Computed values

crystal  symmetry  observed  theory  result
CuMg₂InS₄  I4̄2m  -  r2SCAN meta-GGA  electronic permittivity by r2SCAN 5.42
Ba₂AgScO₄  P4/mmm  -  HSE06 hybrid DFT  calculated least direct gap 3.30 eV
NaMnO2  Pmmn  density = 4.2 g/cm³ (β)  r²SCAN+U  density 4.23 g/cm³; energy above competing phases -65 meV/atom
Li₂SrP₂  I4/mmm  -  an optimally tuned hybrid (PBE-based)  tuned share of exact exchange at short range 22.5 %; spread of the Wannier function that it's tuned on 3.10 Å²